Calculated properties

[rev-vdW-DF2] transition state for diffusion of S into the Si-terminated hexagonal MoSi2(10-11) surface, 1.4 sulfur atoms nm⁻², on the path linking the energetically preferred surface and subsurface (to 2.15 Å depth) positions (remark: the saddle leads to a state with a displaced host atom): S local-mode frequency, lower of two normal to the migration path, host frozen = 254 cm-1, higher of the two S vibrational frequencies perpendicular to the path (host atoms fixed) = 417 cm-1
[transition-state theory on HSE06//r2SCAN+rVV10] one Mn atom adsorbed on a monolayer of h-BN (remark: the same calculation in r2SCAN+rVV10 missed its lab check on barriers; the prefactor is assumed, and may be tenfold off; only a scale, as the barrier is under 3 kT): hopping rate per path in the easiest direction at 25 °C = 3.7e+12 s⁻¹, hopping rate per path in the easiest direction at 100 °C = 5.2e+12 s⁻¹, hopping rate per path in the easiest direction at 250 °C = 8.2e+12 s⁻¹, hopping rate per path in the easiest direction at 400 °C = 1.1e+13 s⁻¹
[r2SCAN+rVV10//rev-vdW-DF2] reaction SiH3Cl* → SiH3* + Cl* on Si-terminated PtSi(011) (axes b < a < c) precovered with 6.3 Cl per nm², lateral cell area: 1.58 nm² (remark: the same calculation in rev-vdW-DF2 missed its lab check on clean surfaces' barriers; the layer rearranges into a higher form than its reference, and a lower one may exist; the surface itself rearranges): reverse barrier referenced to the products adsorbed separately = 1.38 eV
[r2SCAN+rVV10] AlN(0001) with every outermost Al singly capped (OH:H₂O = 3:1), after adsorptive uptake of 2.0 HF nm⁻², A = 1.00 nm² per surface cell (remark: a rebuilt layer, which a real surface needn't reach; the polar slab has an unscreened field; the starting surface has a lower form): avg. Bader partial charge prior to modification, surface N binding 1 added H = -2.49 e, Q_Bader (mean, after modification) of surface N bonded to 1 added H = -2.00 e, ⟨d(N–Al)⟩ of the intact back bonds before modification for surface N bonded to 1 of the added H atoms = 1.889 angstrom, mean N–Al back-bond length after modification, intact back bonds of surface N bonded to 1 added H = 1.900 angstrom
[r2SCAN molecular dynamics] m-HfO₂(-111) surface, modified from bare by replacing O with 2 Cl (0.8 nm⁻²), recoil ejection of HfCl from the surface, collective outward surface-normal recoil of 19.76 eV on HfCl with its co-shared ligands, 6 Hf-O and 1 Cl-Hf substrate bonds, Hf 2.45 Å below the highest atom, 1.31 nm² cell, 0 K, one trajectory: polar emission angle of HfClO₂ on clearing the surface = 18 degrees, parallel kinetic energy E∥ of HfClO₂ on clearing the surface = 0.28 eV, rovibrational kinetic energy of HfClO₂ as it clears the surface = 0.97 eV, slab kinetic energy as HfClO₂ clears the surface = 2.28 eV, greatest atomic displacement in the substrate at the instant the recoiling HfClO₂ escapes = 1.38 angstrom
[r2SCAN on HSE06 geometries] diamond-cubic Ge (Fd-3m), Sb on Ge's site next to a vacancy of Ge, at the measured lattice, charge -2, spin 1/2, about Cs symmetry, nucleus: Ge with 3 Ge at 2.48 to 2.53 Å, with the most spin, mean of 2 alike (remark: probably depends on the cell's size): spin-up minus spin-down electron count in the atom's Voronoi cell = 0.142 electrons
[HSE06 on r2SCAN geometries] BP (space group F-43m) doped with Te to 1.3×10²¹ cm⁻³ (3.12% substitution of P), periodic charge-neutral doping, pristine r2SCAN lattice constants, SOC not included (remark: this method missed its lab check): calculated ΔEg on doping (host-like band edges) = -0.079 eV
[DFT (r2SCAN)] heavily doped CdTe (F-43m) with 3.12% substitution of Te by Br ([Br] = 4.5×10²⁰ cm⁻³), neutral dopants in a periodic supercell, lattice constants fixed at the undoped r2SCAN+rVV10 values, without SOC (remark: the same calculation in HSE06 missed its lab check): calculated ΔEg on doping (host-like band edges) = -0.052 eV
[hybrid DFT (HSE06)] interstitial O near the interface of SiO2 on the polar faces of 4H-SiC, 2.0 Å into the amorphous SiO2 from interface 2, the C face, (000-1), of 4H-SiC against SiO2, bonded to 1 O + 1 Si at charge 0, bonded to 2 Si at charge -2 (remark: one site in one model; its rebonding leaves an atom further out short of a bond; not converged with the cell's size; its depth differs with its charge; this method missed its lab check): vertical transition level for charge -1 to -2 above the VBM of 4H-SiC = 2.76 eV, Franck-Condon relaxation energy in charge state -2 after the vertical transition from -1 = 0.55 eV, configuration coordinate displacement ΔQ for the -1/-2 transition = 1.6 amu^½ Å
[r2SCAN on HSE06 geometries] cubic Y2O3 (Ia-3), N on O's site next to N on O's site, charge +1, spin 1/2, about C2 symmetry, nucleus: O with 4 Y at 2.23 to 2.34 Å, 4.63 Å from the atom with the most spin, mean of 4 alike: ¹⁷O quadrupole coupling constant = -0.92 MHz, spin-up minus spin-down electron count in the atom's Voronoi cell = 0.005 electrons
[optB88-vdW//rev-vdW-DF2] reaction Al(N(CH3)2)2(acac)* → Al(N(CH3)2)(acac)* + N(CH3)2* on Al-terminated NiAl(100), acac: acetylacetonate (remark: this method puts whole depositions too far uphill): energy of reaction with all species adsorbed separately = -0.33 eV
[rev-vdW-DF2] Mo(N(CH₃)₂)4 adsorbed on the Mo(110) surface carrying 14.3 preadsorbed Zn atoms per nm², lateral cell area: 1.75 nm²: longest Mo-N bond length in the adsorbate = 1.95 angstrom, d(C–N) in the adsorbate = 1.46 angstrom
[rev-vdW-DF2] the reaction Ni(CH2CHCH2)(Cp)* → Ni(CH2CHCH)(Cp)* + H* on Ni-terminated δ-Ni2Si(100) (axes b < a < c) precovered with 2.9 N(CH3)2 per nm², 1.05 nm² cell (remark: this method missed its lab check on clean surfaces' barriers; the surface itself rearranges; the layer rearranges into a higher form than its reference, and a lower one may exist; it binds differently on the clean surface): transition-state energy relative to that on the clean surface, both referenced to the gas phase = 2.17 eV
[PBEsol ΔSCF on r2SCAN+rVV10 geometries] fluorinated α-Al₂O₃(1-102) with 8.2 terminal and 8.2 bridging F per nm², surface O atom (bonded to 3 Al; 2.5 Å below the adsorbate-free surface's top heavy atom; one of 2 alike) beside reacted HfCl4 (split into Cl3Hf (on F) and Cl (on Al)), adsorbed at an areal density of 0.82/nm² (remark: its lab check passed, but had no case like this; the surface is metastable, as it has a lower form; other products may be lower): EB(O 1s) (adsorbate-free surface E_vac = 0, calibrated to one experimental line) = 540.22 eV, oxygen 1s core-electron binding energy shift (ΔCEBE) from the same level in the substrate = -0.76 eV
[harmonic transition-state theory on r2SCAN+rVV10//rev-vdW-DF2] reaction star-C4* → CCC* + C* on Al/Co-terminated CoAl(110), star-C4: three bare carbon atoms around a fourth (remark: the same calculation in rev-vdW-DF2 missed its lab check on barriers; the energy of spin polarization is rev-vdW-DF2's; the program warned about an electronic state; the slab's lower magnetic state isn't used): log10(k_rev/s⁻¹) at 300 °C, per site at unit coverages = -5.6
[PBEsol ΔSCF on r2SCAN geometries] 4H-carborundum, vanadium at the Si position adjacent to S at the C position, 4H polytype, charge +3, on the C site with 4 Si at 1.89 Å and the Si site with 4 C at 1.88 to 1.89 Å, atom: S with 3 Si at 2.20 Å and 1 V at 2.47 Å, part of the defect (remark: such values missed their lab check, which had only other elements): S 2p core-level binding energy shift relative to substitutional S on the C site in charge state +2 = -0.08 eV